Simulation summary

monoclinic HfO2 (P21/c), Mg on Hf's site | r2SCAN | distance from the Mg atom to its nearest neighbour, O (charge -1): 2.01 Å | displacement of the Mg atom from the lattice site (charge -1): 0.18 Å
HfZrO4 (P21), Mg on Zr's site, an ordered alloy | HSE06 | distance from the Mg atom to its nearest neighbour, O (charge 0): 1.98 Å | displacement of the Mg atom from the lattice site (charge 0): 0.31 Å | distance from the Mg atom to its nearest neighbour, O (charge -2): 2.06 Å | displacement of the Mg atom from the lattice site (charge -2): 0.13 Å
ceria (ceric oxide), Mg$_{\mathrm{Ce}}$ defect | HSE06 (remark: this charge state isn't settled) | distance from the Mg atom to its nearest neighbour, O (charge 0): 2.05 Å | displacement of the Mg atom from the lattice site (charge 0): 0.49 Å | distance from the Mg atom to its nearest neighbour, O (charge -2): 2.35 Å | displacement of the Mg atom from the lattice site (charge -2): 0.03 Å